Ga3Al5PAs7 in R3m, at 4.5 GPa | GGA-PBEsol | average volume per atom 21 Å3/atom
SrSn₃Ti₄O₁₂ in Amm2, #38 | LDA | calculated minimum vertical band gap 1.168 eV
Na₂SrSnSe₄ in I-42m, #121 | PET-MAD-S 1.6 (machine-learned potential) | minimum optical phonon frequency ω_min at the Γ point (imaginary modes negative) 32.64 cm^-1
lithium hydrogen selenide in Cc, #9 | GGA-PBEsol | E_onset (α = 10 μm⁻¹) 4.349 eV | reflectance R at λ = 589 nm 13.35 % | index of refraction at 589 nm 2.152 | optical extinction coefficient at a wavelength of 589 nm 0.000 | index of refraction at 193 nm 2.482 | optical extinction coefficient at a wavelength of 193 nm 1.867
Ta₂Mo₄C₃ in C2/m, #12, C2/m chemical order, 39% hetero-pairs | PET-OMat-S (machine-learned potential) | total energy with respect to the C2/m configuration with 50% unlike-atom pairs -0.699 meV atom⁻¹
Li3SeH in Pm-3m, +0.5% biaxial strain in the (111) plane | SG4 | calculated band gap 3.4 eV
AlBN₂ in P-6m2, #187 | rev-vdW-DF2 | calculated minimum vertical band gap 2.356 eV
TiNbCu8 in P4/m | r²SCAN | DOS within ~0.2 eV of E_F 0.562 states/eV per atom
LaRuGeSi in P2₁/m, #11 | HSE | θ_D from elastic constants 369.7 K
In4CuO7 in C2/m, on the lattice of Y4CuO7 | r²SCAN | calculated band gap 0.0 eV
arsenic triselenide in C2/m, #12 | HSE06+D3 | m_e* 0.16 mₑ [experiment: As2Se3 (phase not stated): electron mass = 0.36 m_e]
CH3F2NOS in P-1 | HSE06+D3 | d_max from N to its first coordination shell 1.455 angstrom
Zn₄HgSeTe₄ in P1, #1 | r²SCAN | harmonic average of the effective mass of holes over crystal directions 0.204 mₑ
BaAl₂HfO₆ in R32, #155 | B3PW91 | calculated band gap 5.0 eV
Y2Cu2In in P4/mbm, +2.4% uniaxial strain along [110] | r²SCAN (remark: doubtful) | elastic strain energy 2.862 meV atom⁻¹
C6H4S4 in P21/c | PBEsol+D3(BJ) | harmonic average of the effective mass of holes over crystal directions 2.078 mₑ
ScVTa₂O₈ in P2, #3, under biaxial strain of +3% in the (001) plane | GGA-PBEsol | average volume per atom 12 Å3/atom
InAlNSb in P3m1 | LDA | DOS within ~0.2 eV of E_F 0.229 states/eV per atom
K5PdAgO2 in P4/mmm, +2% uniaxial strain along [001] | HSE | calculated band gap 1.0 eV
InSc₂Al₄N₇ in R3m, #160, under biaxial strain of -2% in the (0001) plane | GGA-PBEsol | calculated minimum vertical band gap 1.416 eV
PdCr₂Te₄ in C2/m, #12, in the unit cell of PdTi₂Te₄ | GGA-PBEsol | average nearest-neighbor distance ⟨d_NN⟩ 2.692 angstrom | average nearest-neighbor distance at the 6-coordinate Cr site 2.699 angstrom
germanium disulfide in P4₂/nmc, #137 | LDA | c33 36.05 GPa | c44 14.98 GPa | Poisson's ratio (Hill) 0.279
RhAgNiAl₅ in P3m1, #156, under an applied pressure of 4 GPa | HSE12s | DOS within ~0.2 eV of E_F 0.187 states/eV per atom
Cu₂MnHfS₄ in Fmm2, #42 | GGA-PBEsol | magnetization M 0.0 μB per atom